Simulation summary

formula & theory & shortest distance across [Å] & interface dipole [eV] \\
\hline
Ta$_3$Al$_2$C(100) on a HfO$_2$(010) [Pbca] substrate & r2SCAN+rVV10 & 1.84 & 0.12 \\